Calculated properties

Al2PAs (P4/mmm) was studied in DFT-r2SCAN, where its elastic stiffness constant C33 equals 170.9 GPa, its elastic stiffness constant C44 equals 41.36 GPa, its Poisson's ratio from the Hill-averaged bulk and shear moduli equals 0.296, its polycrystalline P-wave velocity equals 6.460 km/s, its isotropic aggregate VS equals 3.474 km/s and its elastic Debye temperature θD equals 448.2 K.
Within DFT-PBEsol, B2La2N2NiRh (P-4m2, #115) is found to have an elastic stiffness constant C33 of 287.8 GPa, an elastic stiffness constant C44 of 71.39 GPa and a Poisson's ratio from the Hill-averaged bulk and shear moduli of 0.308.
Within DFT-PBEsol, CGe5Si4 (R3m, #160) is found to have an elastic stiffness constant C33 of 203.5 GPa, an elastic stiffness constant C44 of 51.86 GPa, a Poisson's ratio from the Hill-averaged bulk and shear moduli of 0.249, a calculated Vickers hardness (empirical relation) of 7.952 GPa, a polycrystalline P-wave velocity of 6.132 km/s and an isotropic aggregate VS of 3.547 km/s.
Sc5Se4Si (I4/m, #87) was studied in DFT-r2SCAN, where its elastic stiffness constant C33 equals 206.6 GPa, its elastic stiffness constant C44 equals 40.66 GPa, its Poisson's ratio from the Hill-averaged bulk and shear moduli equals 0.240, its polycrystalline P-wave velocity equals 5.762 km/s, its isotropic aggregate VS equals 3.369 km/s and its elastic Debye temperature θD equals 406.6 K.
ordered Rb0.8K0.2F (I4/m, #87) was studied in DFT-PBEsol, where its elastic stiffness constant C33 equals 61.00 GPa, its elastic stiffness constant C44 equals 10.94 GPa, its Poisson's ratio from the Hill-averaged bulk and shear moduli equals 0.283, its polycrystalline P-wave velocity equals 3.664 km/s, its isotropic aggregate VS equals 2.017 km/s and its elastic Debye temperature θD equals 241.1 K.
HfNbTi3C5 (I4mm) was studied in DFT-PBEsol, where its elastic stiffness constant C33 equals 576.1 GPa, its elastic stiffness constant C44 equals 182.5 GPa, its Poisson's ratio from the Hill-averaged bulk and shear moduli equals 0.206, its polycrystalline P-wave velocity equals 8.493 km/s, its isotropic aggregate VS equals 5.168 km/s and its elastic Debye temperature θD equals 772.6 K.
Within DFT-PBEsol, NiRuSi2Sr2 (P-4m2, #115) is found to have an elastic stiffness constant C33 of 28.71 GPa, an elastic stiffness constant C44 of 23.97 GPa, a Poisson's ratio from the Hill-averaged bulk and shear moduli of 0.182, a polycrystalline P-wave velocity of 4.072 km/s, an isotropic aggregate VS of 2.540 km/s and an elastic Debye temperature θD of 293.5 K.
Within DFT-PBEsol, IrNi2Sc4 (R-3m, #166) is found to have an elastic stiffness constant C33 of 146.5 GPa, an elastic stiffness constant C44 of 62.96 GPa, a Poisson's ratio from the Hill-averaged bulk and shear moduli of 0.291, a polycrystalline P-wave velocity of 5.039 km/s, an isotropic aggregate VS of 2.735 km/s and an elastic Debye temperature θD of 350.6 K.